With r²SCAN on r²SCAN+rVV10 geometries, we obtain for an O atom (bonded to H and O, and to Hf of the surface) of intact adsorbed H2O2 on hydroxylated (001) surface of monoclinic HfO2 with 7.6 bridging OH groups per nm² (areal coverage of 0.95 per square nanometer) a Bader charge of O (ground state) of -0.71 e.